Computed values

Compound & Case & Method & Remark & Result \\
\hline
bare GaN(10-10) & etch step (*N)2(*NH)GaF → the surface without it + GaF(g) (GaF leaving; once the site has reacted with 1 HF), 0.99 nm² cell & r2SCAN+rVV10 & it's only for a move to another site; the saddle may be that of another motion; charges from the smooth valence density & Bader charge of the reacting Ga atom at the transition state 1.70 e \\
(Al, P) co-doped monoclinic Hf$_{0.5}$Zr$_{0.5}$O$_2$ (P21/c) with 6.25% Al and 6.25% P on the cation sites & stress-free, one quasi-random Hf14Zr14Al2P2O64 cell & r2SCAN+rVV10 & a more distorted form of the stress-free monoclinic phase is lower & effective CN of Al 5.3; average bond length of Al 1.918 Å; effective CN of Hf 6.4; average bond length of Hf 2.115 Å; effective CN of Zr 6.5; average bond length of Zr 2.129 Å \\